Calculations on a parallel bilayer of SnSe2 on ZrSe2 with its upper layer shifted 1/6 of the cell's long diagonal from AbC CaB stacking (sites lettered from the bottom, anions in capitals, strained to a common lattice, AbC AbC is at 1/3) with r2SCAN+rVV10 (remark: not checked against measurements) yield an interlayer sliding energy measured from the AbC AbC registry of 53.03 meV per unit cell, a spacing of the atomic planes bounding the van der Waals gap of 3.479 Å and a potential step (top vacuum minus bottom vacuum) of 70.9 mV.